Calculated properties

crystal & symmetry & system & method & theoretical Eg^dir [eV] \\
\hline
alpha-CsPbI3 & Pm-3m & - & HSE06 hybrid DFT & 1.994 \\
NbSeSI2 & - & freestanding sheet & DFT (PBE) & 1.444 \\
PbZnSnSe4 & I-4 & uniaxially strained by +1% along [001] & r²SCAN+rVV10 & 1.413 \\
Pb5CdTe6 & C2/m & - & HSE06@PBE & 1.253 \\